At the GGA-PBEsol level, AuCo2AlO4 (C2/m) shows an average distance from the Au site to its 2 nearest neighbors of 2.063 Å.